{"formula": "zincblende aluminum arsenide", "sg": "F-43m", "case": "substitutional Si on the Al site (Si_Al), Δμi = 0 for all elements, relative to the elemental phases", "xc": "HSE06", "remark": "not checked against measurements", "formation energy with Fermi level in mid gap [eV]": 1.30, "most stable charge with Fermi level in mid gap [e]": 1, "formation energy with Fermi level at valence band top (charge +1) [eV]": 0.26}
{"formula": "cubic scandium oxide", "case": "interstitial Zn (Zn_i), Δμi = 0 for all elements, relative to the elemental phases", "xc": "HSE06", "remark": "a lower state may be missing; not checked against measurements", "formation energy with Fermi level in mid gap [eV]": 2.32, "most stable charge with Fermi level in mid gap [e]": 2, "formation energy with Fermi level at valence band top (charge +2) [eV]": -3.40, "formation energy with Fermi level at valence band top (charge 0) [eV]": 5.74, "formation energy with Fermi level at valence band top (charge -2) [eV]": 16.43}
{"formula": "HfZrO4 (HZO)", "sg": "P-1", "case": "substitutional H on the O site (H_O), ordered alloy, Wyckoff position 2i with 1 Hf, 2 Zr and 1 O neighbors at an average distance of 2.20 Å, chemical potentials of the pure elements", "xc": "r2SCAN with HSE06 band edges", "remark": "not checked against measurements", "formation energy with Fermi level in mid gap [eV]": 3.83, "most stable charge with Fermi level in mid gap [e]": 1}
{"formula": "zinc-blende InP", "sg": "F-43m", "case": "Cr on In's site, with the pure elements as reservoirs", "xc": "rev-vdW-DF2 with HSE06 band edges", "remark": "not checked against measurements", "formation energy with Fermi level in mid gap [eV]": 1.17, "most stable charge with Fermi level in mid gap [e]": 0.00}
{"formula": "zincblende silicon carbide", "case": "substitutional Li on the Si site (Li_Si), Δμi = 0 for all elements, relative to the elemental phases", "xc": "rev-vdW-DF2 with HSE06 band edges", "remark": "not checked against measurements", "formation energy with Fermi level in mid gap [eV]": 5.55, "most stable charge with Fermi level in mid gap [e]": 0.00}
{"formula": "sinoite (disilicon dinitride oxide)", "case": "substitutional Ba on the Si site (Ba_Si), Δμi = 0 for all elements, relative to the elemental phases", "xc": "rev-vdW-DF2 with HSE06 band edges", "remark": "not converged with the cell's size; not checked against measurements", "formation energy with Fermi level in mid gap [eV]": 4.99, "most stable charge with Fermi level in mid gap [e]": -2}
{"formula": "wurtzite CdS", "sg": "P63mc", "case": "interstitial Fe, with the pure elements as reservoirs", "xc": "r2SCAN+rVV10 with HSE06 band edges", "remark": "a lower state may be missing; not checked against measurements", "formation energy with Fermi level in mid gap [eV]": 1.32, "most stable charge with Fermi level in mid gap [e]": 2}
{"formula": "alpha-arsenic telluride", "sg": "C2/m", "case": "substitutional O on the Te site (O_Te), Wyckoff letter i, multiplicity 4, first shell of 3 As, mean neighbour distance 2.82 Å, atoms exchanged with the pure elements", "xc": "rev-vdW-DF2 with HSE06 band edges", "remark": "a lower state may be missing; not checked against measurements", "formation energy with Fermi level in mid gap [eV]": -1.13, "most stable charge with Fermi level in mid gap [e]": 0.00}
{"formula": "wurtzite gallium nitride", "case": "substitutional As on the N site (As_N), Δμi = 0 for all elements, relative to the elemental phases", "xc": "r2SCAN with HSE06 band edges", "remark": "not converged with the cell's size; not checked against measurements", "formation energy with Fermi level in mid gap [eV]": 3.64, "most stable charge with Fermi level in mid gap [e]": 0.00}
{"formula": "orthorhombic Sb2Se3", "sg": "Pnma", "case": "Ge on Sb's site, on the 4c site with 6 Se neighbours at a mean 2.95 Å, with the pure elements as reservoirs", "xc": "rev-vdW-DF2 with HSE06 band edges", "remark": "not checked against measurements", "formation energy with Fermi level in mid gap [eV]": 0.17, "most stable charge with Fermi level in mid gap [e]": -1}
{"formula": "magnesium aluminate spinel", "sg": "Fd-3m", "case": "interstitial N (N_i), Δμi = 0 for all elements, relative to the elemental phases", "xc": "rev-vdW-DF2 with HSE06 band edges", "remark": "a lower state may be missing; not checked against measurements", "formation energy with Fermi level in mid gap [eV]": 5.82, "most stable charge with Fermi level in mid gap [e]": 0.00}
{"formula": "Ge1 Si3", "sg": "P-4m2", "case": "substitutional W on the Si site (W_Si), ordered alloy, 1c site coordinated by 4 Si (mean distance 2.36 Å), elemental reservoirs", "xc": "rev-vdW-DF2 with HSE06 band edges", "remark": "not checked against measurements", "formation energy with Fermi level in mid gap [eV]": 3.65, "most stable charge with Fermi level in mid gap [e]": 0.00}